| Formula | Space group | Case | Theory | Lattice thermal conductivity (a) [W/(m K)] | Lattice thermal conductivity (b) [W/(m K)] | Lattice thermal conductivity (c) [W/(m K)] |
|---|---|---|---|---|---|---|
| CoInO6Sr3 | #167 | at T = 300 K | r²SCAN+U | 5.9 | 5.9 | 9.3 |